Computed values

## Hf$_{3}$NiSb$_{7}$ (Pnma)
DFT-r2SCAN results
average Hf Bader charge: 1.49 e
average Ni Bader charge: -0.28 e
average Sb Bader charge: -0.60 e

## F$_{7}$PuRb$_{2}$ (C2/c)
r²SCAN+U results
average Rb Bader charge: 0.93 e
average Pu Bader charge: 3.02 e
average F Bader charge: -0.70 e

## Ag$_{3}$Ga (Pmmn)
DFT-r2SCAN results
average Ag Bader charge: -0.09 e
average Ga Bader charge: 0.26 e

## Ca$_{2}$GeIn$_{3}$Pt$_{2}$ (Cm)
DFT-r2SCAN results
average Ca Bader charge: 1.40 e
average Pt Bader charge: -1.49 e
average In Bader charge: 0.13 e
average Ge Bader charge: -0.18 e

## Ba$_{2}$InLuS$_{5}$ (Cmc2$_{1}$)
r²SCAN+rVV10 results
average Ba Bader charge: 1.49 e
average Lu Bader charge: 1.98 e
average In Bader charge: 1.30 e
average S Bader charge: -1.25 e

## Ag$_{2}$Al$_{13}$ (P-1)
DFT-r2SCAN results
average Ag Bader charge: -1.04 e
average Al Bader charge: 0.16 e

## Rb2SrPbSb2 (Ibam)
r²SCAN+rVV10 results
average Rb Bader charge: 0.74 e
average Sr Bader charge: 1.32 e
average Pb Bader charge: 0.19 e
average Sb Bader charge: -1.50 e

## I$_{5}$MnRbSr (C2/c)
r²SCAN+U+rVV10 results
average Rb Bader charge: 0.85 e
average Sr Bader charge: 1.55 e
average Mn Bader charge: 1.18 e
average I Bader charge: -0.72 e

## Ca2MgPt4Ge3 (P-4m2)
DFT-r2SCAN results
average Ca Bader charge: 1.45 e
average Mg Bader charge: 1.58 e
average Pt Bader charge: -1.27 e
average Ge Bader charge: 0.19 e

## CaPt$_{2}$Zn$_{4}$ (P4$_{2}$/mnm)
DFT-r2SCAN results
average Ca Bader charge: 1.45 e
average Pt Bader charge: -1.32 e
average Zn Bader charge: 0.30 e

## MoSe$_{2}$Te$_{2}$W (P3m1)
r²SCAN+rVV10 results
average W Bader charge: 0.95 e
average Mo Bader charge: 0.86 e
average Te Bader charge: -0.32 e
average Se Bader charge: -0.58 e

## C$_{4}$Nb$_{3}$Sc (Cmmm)
DFT-r2SCAN results
average Sc Bader charge: 1.71 e
average Nb Bader charge: 1.88 e
average C Bader charge: -1.84 e

## CsCl-type GdCd (Pm-3m)
DFT-r2SCAN results
average Gd Bader charge: 1.19 e
average Cd Bader charge: -1.19 e

## Co$_{4}$GaGeMn$_{2}$ (R-3m)
DFT-r2SCAN results
average Mn Bader charge: 0.56 e
average Co Bader charge: -0.32 e
average Ga Bader charge: 0.22 e
average Ge Bader charge: -0.07 e

## Ni4Co2PdSe12 (C2/m)
r²SCAN+rVV10 results
average Ni Bader charge: 0.46 e
average Co Bader charge: 0.54 e
average Pd Bader charge: 0.11 e
average Se Bader charge: -0.25 e

## Ge$_{2}$IrSm (Immm)
DFT-r2SCAN results
average Sm Bader charge: 1.61 e
average Ir Bader charge: -1.32 e
average Ge Bader charge: -0.15 e